First-principles data

## OSiO on the Al/Ir-terminated (110) surface of IrAl
r²SCAN+rVV10//rev-vdW-DF2 results
remark: the same calculation in rev-vdW-DF2 missed its lab check
formation energy E_f with respect to gaseous H2O, SiH4 and H2: -2.66 eV

## aminated m-HfO2(001) (3.8 μ-NH2 nm⁻², 3.8 μ-OH nm⁻²), C atom (bonded to 2 C and N) of intact adsorbed aniline, coverage 0.95 per nm²
r²SCAN ΔSCF on r²SCAN+rVV10 geometries results
remark: not checked against measurements; the surface is metastable, as it has a lower form
ΔBE(C 1s) vs. C bonded to N and 2 C in C6H5NH2(g): -0.70 eV
initial-state part of the C 1s shift (relative to C bonded to N and 2 C in gaseous aniline): 0.45 eV
final-state (screening) part of the C 1s shift (relative to C bonded to N and 2 C in gaseous aniline): -1.15 eV